Q: What does r2SCAN with semicore states give for an O atom (bonded to 4 In at 2.15 to 2.22 Å) in In-Zn-O in the amorphous phase (In:Zn at. ratio 5:1) (defect-free, quenched sample 7) (remark: such values missed their lab check; a learned potential made the glass; the sign means little, as η is near 1)?
A: The C_Q (e²qQ/h) of ¹⁷O is 1.19 MHz.

Task: estimate the HSE06 on r2SCAN geometries result for an O atom (bonded to 2 In, 1 Ga and 1 Zn; 3.89 Å from the defect) at an O vacancy (charge +2; the missing O was bonded to 3 In and 1 Zn; nearest metals In at 2.1 Å, In at 2.4 Å, In at 2.7 Å, Zn at 2.8 Å and Zn at 3.4 Å) in amorphous In-Ga-Zn oxide (In:Ga:Zn = 2:1:3) (remark: such values missed their lab check; a learned potential made the glass; includes a lasting rearrangement of the glass).
Answer: C_Q (e²qQ/h) of ¹⁷O 2.58 MHz

Q: What does HSE06 on r2SCAN geometries give for an O atom (bonded to 1 In, 1 Ga and 1 Zn; 3.75 Å from the defect) at an O vacancy (charge 0; the missing O was bonded to 1 Ga and 2 Zn; nearest metals Zn at 1.5 Å, Ga at 1.7 Å, Zn at 1.9 Å, Ga at 3.2 Å and In at 3.6 Å) in amorphous oxide with a metal composition of In:Ga:Zn = 1:4:1 (remark: such values missed their lab check; a learned potential made the glass; includes a lasting rearrangement of the glass)?
A: The C_Q (e²qQ/h) of ¹⁷O is 5.42 MHz.

Task: estimate the LAK on r2SCAN geometries result for an O atom (bonded to 2 Ga and 1 Zn at 1.85 to 2.01 Å) in Ga-Zn-O in the amorphous phase (Ga:Zn at. ratio 1:2) (defect-free, quenched sample 4) (remark: such values missed their lab check; a learned potential made the glass).
Answer: C_Q (e²qQ/h) of ¹⁷O 3.93 MHz

Task: estimate the LAK on r2SCAN geometries result for an O atom (neighbours In at 2.06 Å (which has 5 O), In at 2.09 Å (6 O), In at 2.09 Å (6 O); 2.95 Å from the defect) at an O vacancy (charge 0; the missing O was bonded to 4 In; nearest metals In at 1.7 Å, In at 2.0 Å, In at 2.5 Å, In at 2.9 Å and Zn at 3.7 Å) in amorphous In-Ga-Zn oxide (In:Ga:Zn = 10:1:1) (remark: such values missed their lab check; a learned potential made the glass).
Answer: C_Q (e²qQ/h) of ¹⁷O 4.36 MHz and η (EFG) 0.77

Q: What does HSE06 on r2SCAN geometries give for an O atom (bonded to 1 In and 3 Zn; 2.70 Å from the defect) at an O vacancy with two H 4.3 Å away (charge 0; as two H on metals; the missing O was bonded to 4 In; the metals nearest to the vacant site are In at 2.2 Å, In at 2.7 Å, In at 2.7 Å, In at 2.9 Å and Zn at 3.0 Å) in In-Zn-O in the amorphous phase (In:Zn at. ratio 1:2) (remark: such values missed their lab check; a learned potential made the glass; includes a lasting rearrangement of the glass)?
A: The C_Q (e²qQ/h) of ¹⁷O is 2.75 MHz.

Q: What does r2SCAN with semicore states give for an O atom (bonded to 4 In at 2.13 to 2.23 Å) in In-Zn-O in the amorphous phase (In:Zn at. ratio 2:1) (defect-free, quenched sample 5) (remark: such values missed their lab check; a learned potential made the glass)?
A: The C_Q (e²qQ/h) of ¹⁷O is -2.22 MHz.

Q: What does r2SCAN meta-GGA give for an O atom (of a hydroxyl; neighbours In at 2.10 Å (which has 6 O), In at 2.20 Å (5 O), In at 2.32 Å (6 O); H at 0.973 Å; 0.97 Å from the defect) at interstitial H (charge +1; as a hydroxyl; nearest metals Zn at 2.3 Å, In at 2.5 Å, In at 2.5 Å, In at 2.7 Å and In at 2.8 Å) in amorphous In-Zn oxide (In:Zn = 1:3) (remark: such values missed their lab check; a learned potential made the glass)?
A: The C_Q (e²qQ/h) of ¹⁷O is -5.95 MHz and the η (EFG) is 0.43.

Task: estimate the r2SCAN with semicore states result for an O atom (bonded to 2 In and 1 Ga at 1.85 to 2.21 Å) in amorphous oxide with a metal composition of In:Ga:Zn = 2:3:1 (defect-free, quenched sample 3) (remark: such values missed their lab check; a learned potential made the glass).
Answer: C_Q (e²qQ/h) of ¹⁷O 4.73 MHz

Task: estimate the HSE06 on r2SCAN geometries result for an O atom (neighbours Ga at 1.80 Å (which has 4 O), Zn at 1.88 Å (3 O), Zn at 1.93 Å (4 O); 2.96 Å from the defect) at an O vacancy holding one H (charge +1; as H on metal; the missing O was bonded to 2 Ga and 1 Zn; nearest metals Zn at 1.9 Å, Ga at 2.0 Å, Ga at 3.1 Å, Zn at 3.3 Å and Zn at 3.5 Å) in Ga-Zn-O in the amorphous phase (Ga:Zn at. ratio 1:1) (remark: such values missed their lab check; a learned potential made the glass).
Answer: C_Q (e²qQ/h) of ¹⁷O 4.51 MHz and η (EFG) 0.34

Q: What does r2SCAN meta-GGA give for an O atom (of a hydroxyl; neighbours Ga at 1.91 Å (which has 5 O), Ga at 1.98 Å (6 O); H at 0.968 Å; 0.97 Å from the defect) at interstitial H (charge -1; as a hydroxyl; nearest metals Ga at 2.4 Å, Ga at 2.6 Å, Ga at 2.8 Å, Ga at 2.8 Å and Ga at 2.9 Å) in amorphous Ga2O3 (remark: such values missed their lab check; a learned potential made the glass; metals trap two of the electrons)?
A: The C_Q (e²qQ/h) of ¹⁷O is -7.14 MHz and the η (EFG) is 0.56.

Q: What does LAK on r2SCAN geometries give for an O atom (bonded to 4 Zn; 3.23 Å from the defect) at an O vacancy (charge +2; the missing O was bonded to 2 In and 2 Zn; nearest metals In at 2.4 Å, In at 2.5 Å, Zn at 2.6 Å, Zn at 2.6 Å and Zn at 3.4 Å) in In-Zn-O in the amorphous phase (In:Zn at. ratio 1:5) (remark: such values missed their lab check; a learned potential made the glass)?
A: The C_Q (e²qQ/h) of ¹⁷O is 2.31 MHz.